First-principles data

compound & space group & functional & result \\
\hline
monoclinic Co2Ru & C2/m & DFT (PBE) & average DOS within approximately ±0.2 eV of the Fermi level 1.553 states/eV per atom; spin polarization ratio near the Fermi energy -25.26 %; maximum atom-resolved spin moment 1.416 μ_B \\
K7MnAs4 & Pmn21 & DFT (PBE) & V/N 33 Å³/atom \\